Formula, Symmetry, System, Theory, Remark, Result
ordered Ga₀.₂Al₀.₈N, "I4/m, #87", "lead substitutional on gallium, 1 out of 4", DFT-r2SCAN, -, theoretical largest energy gap near the Fermi level 1.928 eV; theoretical occupied-unoccupied gap 0.000 eV
TiZnIn2, P4/mmm, "Ga substituting for Zn, 1 in 8", DFT-r2SCAN, -, unit-cell edge length a 4.235 Å; cell length c 4.150 Å; mean dopant–neighbour distance over the 12 closest atoms 2.981 Å; volume change per atom 0.310 %
NbSiSb, P4/nmm, "(100) surface, 9.1 Å film", DFT-HSE06, -, theoretical band gap 0.00 eV
LaTaO4, Cmc21, -, r2SCANh, -, theoretical largest energy gap near the Fermi level 4.771 eV; theoretical occupied-unoccupied gap 4.771 eV
MoW₅Ta₂N₈, "P1, #1", "chlorine substitutional on nitrogen (site 8 of 8), 1 out of 16", OFR2, "doubtful: the cells may differ in a second way, such as a distortion that only some of them made, so their differences needn't come from the stated change", average DOS within approximately ±0.4 eV of the Fermi level 0.371 states/eV per atom
TiHf₃C₂N₂, "C2/m, #12", -, DFT-r2SCAN, -, unit-cell edge length a 5.540 Å; unit-cell edge length b 3.199 Å; cell length c 20.90 Å
Nb5WCN5, Cm, "neutral Nb vacancy (site 1 of 5), 36-atom cell, from the pure elements", DFT-r2SCAN, -, formation energy 2.78 eV
CaIrO3-type MgSiO₃, -, "chromium substitutional on silicon, 25% Cr doping", PBEsol+U, -, total magnetic moment per cell 2 μB; maximum local spin moment 2.141 μB
Mn₈NbHf₃, "R3m, #160", -, BEEF-vdW, -, average DOS within approximately ±0.4 eV of the Fermi level 1.205 states/eV per atom; degree of spin polarisation around EF 23.83 %; maximum local spin moment 0.964 μB
Al₄Pt₄Ba, -, "(101)-oriented film, ca. 8 Å thick, in the ordered crystal's own setting, outermost Al sites occupied by In", BEEF-vdW, -, average DOS within approximately ±0.2 eV of the Fermi level 0.490 states/eV per atom
Zr6RuBi2, P31m, "Nb substituting for Zr (14-fold site), 1 in 18", r2SCAN+SOC, doubtful: it includes the strain energy of another functional's geometry, substitution energy 0.57 eV
(101)-oriented AlPd₃ surface, "I4/mcm, #140", 6.7 Å thick, r2SCAN+SOC, -, average DOS within approximately ±0.2 eV of the Fermi level 0.371 states/eV per atom